DFT results

| Formula | System | Method | Remark | Calculated gap of the cell at Γ (before the molecule comes) [eV] | Calculated gap of the cell at Γ (with the molecule beside it, before it reacts) [eV] | Calculated gap of the cell at Γ (at the transition state) [eV] | Calculated gap of the cell at Γ (in the product) [eV] |
|---|---|---|---|---|---|---|---|
| amorphous SiO2 with one OH group to six Si (modelled as Si36O75H6) | reaction Si-O + H2O → Si-OH + H-O of one molecule with one Si-O bond, at one 1.62 Å bond picked as typical, with the attacked Si bonded to 4 O, and the leaving O to 2 Si at an angle of 131° to the bond | r²SCAN+rVV10 | the glass is a bond-switching model | 6.12 | 5.21 | 5.92 | 5.96 |